{"compound": "NaAgNb₆O₁₆", "space_group": "C2", "method": "r2SCAN", "remark": "doubtful", "harmonic average of the effective mass of holes over crystal directions [m_0]": 3.632}
{"compound": "SrPbAlTaO₆", "space_group": "F-43m", "method": "r2SCAN", "ΔHf [eV atom⁻¹]": -2.9}